DFT results

crystal	system	functional	result
Si2H6 adsorbed on hydroxylated α-Al2O3(0001), with 15.3 bridging OH per nm²	coverage 0.73 per nm², intact	r2SCAN+rVV10	shortest nonbonded distance from adsorbate H to surface H 1.99 Å; largest change in Si-Si bond length on adsorption 0.006 Å; largest change in Si-H bond length on adsorption 0.003 Å
dicobalt hexacarbonyl tert-butylacetylene adsorbed on Si(100)-(2×1), with one H on each dimer atom	molecularly adsorbed at 0.42 per nm²	r2SCAN+rVV10	shortest nonbonded distance from adsorbate H to surface H 2.07 Å